Simulation summary

PdNiAg₂ (No. 47) / DFT (PBE) / magnetic moment: 0.12 μB/atom
kappa-Fe₃AlC / DFT (r2SCAN) / magnetic moment: 1.22 μB/atom
Sr₂MnFeO₆ (No. 123), shear strain of +0.75% between the [110] and [001] directions / DFT (PBEsol) / magnetic moment: 0.66 μB/atom
Ca₃TiMn₂O₉ (No. 164) / PBE+U / magnetic moment: 0.00 μB/atom
InFeNiO₄ (No. 160) / DFT (PBE) (remark: doubtful) / magnetic moment: 0.88 μB/atom [observed: InFeNiO4 (spinel, Fd-3m): saturation moment per atom 0.357 μB]
Co₂NiIn (No. 139), under biaxial strain of +2.4% in the (001) plane, other dimensions fixed / rVV10 / magnetic moment: 0.81 μB/atom
PdV₂O₆ (No. 146) / DFT (r2SCAN) / magnetic moment: 0.07 μB/atom
Ag₃Co₃Sn₂ (No. 99) / DFT (PBEsol) / magnetic moment: 0.46 μB/atom